Computed values

compound	symmetry	case	functional	remark	result
Ir4Rh5Ni	P4/mmm	-1.5% uniaxial strain along [001], other dimensions held	r2SCAN	-	average nearest-neighbor distance ⟨dNN⟩ 2.641 Å; d_min(Ni–first shell) 2.542 Å; maximum first-shell Ni–neighbour separation r_max 2.701 Å
SrGaAlSe4	P4/nbm	-	PBEsol	-	V/N 25.9 Å³ per atom
CoIn2	P6222	at a pressure of 7.5 GPa	HSE06	-	electronic density of states near the Fermi level (within about 0.4 eV) 0.389 states/eV per atom
C2Cl16Si6	P-1	at a pressure of 1.5 GPa	r2SCAN+D3(BJ)	doubtful	harmonic average of the effective mass of holes over crystal directions 2.971 m₀
Cu2Ge	P-62m	-	r2SCAN+rVV10	-	electronic density of states near the Fermi level (within about 0.2 eV) 0.281 states/eV per atom
TiRhAgSn	F-43m	-	HISS	doubtful: the cell is unstable against strain in DFT	elastic tensor component C11 160.5 GPa; elastic tensor component C12 172.0 GPa; elastic tensor component C44 53.04 GPa
tetragonal ZrOS	-	-	PBEsol	-	theoretical energy band gap 0.60 eV
Sr2CuAuO4	C2/m	-	HSE06	doubtful: two programs disagree under PBEsol	harmonic average of the effective mass of holes over crystal directions 1.146 m₀
RuTi3Al4	P4/mmm	-	MACE-MPA-0 (machine-learned potential)	-	E_f -0.44 eV/atom
LiSe2	Pa-3	-	r2SCAN	-	ρ_calc 4.185 g/cm3; average nearest-neighbor distance ⟨dNN⟩ 2.428 Å; a-axis length 6.396 Å; average distance from the Se site to the atoms in its nearest-neighbour shell 2.290 Å
Ga4BP5	R3m	-	vdW-DF2	-	V/N 20.3 Å³ per atom
CaAuAs	P-6m2	ε = +2.4% along [1-100], all other strain components zero	PBEsol	-	electronic density of states near the Fermi level (within about 0.2 eV) 0.293 states/eV per atom; mean magnitude of the group velocity on the Fermi surface 4.305 10⁵ m/s; E_strain 5.691 meV per atom; longitudinal stress in uniaxial tension (+) or compression (−) 3.347 GPa